Calculated properties

Compound  Space group  Method  Electrons per atom (filled shells, La 5d)  Electrons per atom (filled shells, La 4f)  Band centre from the Fermi level (filled shells, La 4f) [eV]  Electrons per atom (filled shells, Sb 5s)  Band centre from the Fermi level (filled shells, Sb 5s) [eV]  Electrons per atom (filled shells, Sb 5p)
La3Sb2Te  P-3m1  r2SCAN+rVV10  2.0  0.2  -1.98  1.5  -9.14  3.7